Calculated properties

r²SCAN gives vanadium replacing titanium in Heusler AlCu₂Ti (dopant: V, 25%) (remark: doubtful) a total spin magnetic moment of the cell of 2.469 μB.
r²SCAN gives a neutral Nb-on-Ta antisite (next to 8 Ta) in Ta8Nb in I4/mmm (27-atom cell) an electronic density of states near the Fermi level (within about 0.4 eV) of 1.282 states/eV per atom.
HSE gives the (10-10) surface of FePt5 in P-62m (12.4 Å film) an electronic density of states near the Fermi level (within about 0.2 eV) of 0.474 states/eV per atom, a spin polarisation of the electronic states near the Fermi level of -42.71 % and a maximum local spin moment of 3.820 μB.
DFT-LDA predicts that the (100) surface of Sc2Cr2CSi2 in C2/m (12.7 Å film) has an electron work function of 3.5 eV.
GGA-PBEsol gives a neutral tellurium vacancy defect (v_Te) in Ag₃GaTe₄ in I4̄2m, no. 121 (pure-element reservoirs, 32-atom supercell) a formation enthalpy of 1.2 eV.
r²SCAN predicts that the (101) surface of Mg4GaSn in P4/mmm (7.6 Å film) has an electronic density of states near the Fermi level (within about 0.2 eV) of 0.533 states/eV per atom.
HSE gives Lu₃Ni₂Ru₄Y₃ in I4/mmm, no. 139 a calculated band gap of 0.0 eV.
GGA-PBEsol predicts that platinum replacing gold (Pt_Au) (site 2 of 2) in Au₃MoPd₁₂ in P4/mmm, no. 123 (site fraction 1/6) has a unit-cell parameter a of 3.900 Å, a lattice parameter c of 15.70 Å, a mean distance between the dopant and its 12 nearest neighbours of 2.771 Å and a change in average atomic volume of -0.407 %.
v2-sregTM gives AuLa₅Ru₂ in Fmmm, no. 69 an electronic density of states near the Fermi level (within about 0.4 eV) of 0.946 states/eV per atom.
PBEsol+SOC predicts that zinc replacing silicon (Zn_Si) (site 1 of 2) in beta-iron disilicide (site fraction 1/16) (remark: doubtful: the moment doesn't fit the electron count, so bands are partly filled on this k-mesh) has a total spin magnetic moment of the cell of 1.158 μB, a maximum local spin moment of 0.666 μB and a max. abs. orbital moment on a single atom of 0.037 μB.
HSE gives mercury replacing indium (Hg_In) in AuBiInNi₃ in P3m1, no. 156 (site fraction 1/6) (remark: doubtful: it includes the strain energy of another functional's geometry) a ΔE_sub of 0.7 eV.
r2SCAN+rVV10 predicts that rhenium replacing zirconium (Re_Zr) in barium zirconium oxide in I4/mcm, no. 140 (site fraction 1/6) (remark: doubtful: it includes the strain energy of another functional's geometry) has a ΔE_sub of 6.5 eV.
r2SCAN+D3(BJ)-ATM predicts that ruthenium replacing indium (Ru_In) in h-yttrium indate (site fraction 1/6) (remark: doubtful: differences from other cells or methods may come from unequal k-meshes, smearings or other settings) has a maximum local spin moment of 1.754 μB.
HSE gives the (001) facet of cadmium metagermanate perovskite (t_film = 10.5 Å) a calculated Eg^dir of 2.760 eV.
r²SCAN gives a neutral lanthanum vacancy defect (v_La) (next to 2 Bi, 1 Co, 4 La and 3 Sn) in BiCoLa₄Sn in P2₁/m, no. 11 (pure-element reservoirs, 28-atom supercell) a formation enthalpy of 3.2 eV.
r²SCAN gives As₂Ba₃Ca₃P₄ in P6̄2m, no. 189 a formation energy from the elements of -1.3 eV per atom.